Computed values

r2SCAN+rVV10 gives the reaction Al-N + H2 → Al-H + H-N of one molecule with one Al-N bond in AlN (amorphous) (at one 1.79 Å bond picked for a low product, with the attacked Al bonded to 4 N, and the leaving N to 3 Al at angles of 107° and 136° to the bond, with the molecule beside it, before it reacts) (remark: a learned potential made the glass) a distance from the attacked Al to the leaving N of 1.79 Å, a distance from the attacked Al to the molecule's attacking H of 2.58 Å, a distance from the molecule's attacking H to the transferred H of 0.75 Å and a distance from the leaving N to the transferred H of 3.80 Å.